{"formula": "Tm2BeB3C2", "sg": "Pmc21", "xc": "r2SCAN", "volume [Å³/atom]": 10.7}